DFT results

LiNbF6 (lithium hexafluoroniobate) (R-3, no. 148), Ru at the Nb position (Ru_Nb), 1 in 4 | DFT-LDA (remark: doubtful: it relaxed to a cell whose proportions differ from the given one's by over 8%) | total magnetization of the cell: 3 μ_B | largest atomic spin magnetic moment: 1.920 μ_B